Calculated properties

- free-standing (011) slab of polar orthorhombic (Pca21) HfO2 with 12 cation layers, P along c, 1 F⁻ adsorbed on the P+ surface and 1 F substituting for O on the P− surface per 37 Å²: r2SCAN+rVV10 (remark: not checked against measurements) relative change in interlayer spacing from the bulk value for cation layers 7 and 8 (layer 1 at the positive face of the polarisation) -0.4 %, relative change in interlayer spacing from the bulk value for cation layers 8 and 9 (layer 1 at the positive face of the polarisation) 0.8 %, relative change in interlayer spacing from the bulk value for cation layers 9 and 10 (layer 1 at the positive face of the polarisation) -1.2 %, relative change in interlayer spacing from the bulk value for cation layers 10 and 11 (layer 1 at the positive face of the polarisation) 4.4 %, relative change in interlayer spacing from the bulk value for cation layers 11 and 12 (layer 1 at the positive face of the polarisation) -9.6 %